First-principles data

Formula; Case; Theory; Remark; Total in-plane IR intensity per cell (both components added) [km/mol]
α-cristobalite SiO₂(101) with a single-silanol density of 4.9 nm⁻²; band of the bend of OH bonded to Ga and Si (one mode per cell) at the reacting site after the step O-H* + GaMe3 → O-GaMe2* + CH4, lateral cell size 1.6 nm²; DFT (PBEsol); "not checked against measurements; the product may have lower forms; rough, from few k-points"; 79